Relaxed structures from a DFT study of Si on As's site in GaAlAs2 (P-4m2)

They can include metastable forms and reference structures, such as a clean host or a free molecule. Learned potentials proposed many of the starting structures, and made any amorphous part.

A periodic cell (Al12As23Ga12Si, charge +1), relaxed in DD-RSH-CAM:
48
Lattice="-4.0142 -8.0284 -5.6691 4.0142 -8.0284 5.6691 -8.0284 4.0142 5.6691" pbc="T T T"
Al -6.018 -6.029 -2.856
As -2.016 -12.047 -1.441
As -6.032 -8.028 -1.41
As -1.993 -8.025 -1.409
As -6.033 -4.014 -1.414
As -1.997 -4.008 -1.405
Ga -8.019 -8.03 0.01
Ga -4.012 -8.026 -0.014
Ga -8.026 -4.006 0
Ga -4.018 -4.006 -0.014
As 0.001 -10.088 1.437
As -4.008 -10.041 1.414
As -8.023 -6.017 1.44
As -4.018 -6.017 1.42
As -0.006 -6.024 1.434
As -8.009 -1.998 1.443
As -4.008 -2.001 1.439
As 0.011 -1.952 1.445
Si -0.001 -14.041 1.499
Al -2.013 -10.05 2.823
Al -6.008 -10.035 2.808
Al -10.018 -6.003 2.835
Al -6.013 -6.016 2.821
Al -2.018 -6.021 2.822
Al -10.032 -2.007 2.813
Al -6.01 -2.004 2.832
Al -2.002 -1.995 2.835
As -6.015 -12.035 4.239
As -6.019 -8.032 4.23
As -2.003 -8.032 4.235
As 1.997 -8.031 4.234
As -6.012 -4.018 4.248
As -2.001 -4.017 4.237
As -6.014 0.006 4.26
Ga -8.024 -11.976 5.621
Ga -8.028 -8.109 5.621
Ga -4.013 -8.039 5.65
Ga -0.002 -8.03 5.659
Ga -8.019 -4.032 5.653
Ga -4.003 -4.013 5.662
Ga 0.004 -4.025 5.659
Ga -8.021 0.019 5.657
As -4.014 -6.026 7.096
As -0.021 -6.025 7.106
As -4.017 -2.015 7.105
Al -6.015 -6.042 8.488
Al -2.014 -6.028 8.492
Al -6.026 -2.01 8.486
